When MgHg4STe4 in I-4m2, tetragonal is calculated with SevenNet-l3i5 (machine-learned potential), the ΔH_f is -0.3 eV per atom.
When TaNbAsO7F in Amm2, orthorhombic (lattice parameters set to TaNbSbO7F values) is calculated with r2SCAN, the mean nearest-neighbor separation is 1.938 Å and the average As-site bond length (6 nearest neighbors) is 1.927 Å.
We ran r2SCAN on MnZnGa4O8 in F-43m, cubic (-1% (111) biaxial strain) and found that its average volume per atom is 10 A^3/atom.
When Mo3MnAl2C2 in P3m1, trigonal is calculated with r2SCAN, the net spin moment is 0.3 Bohr magnetons per atom.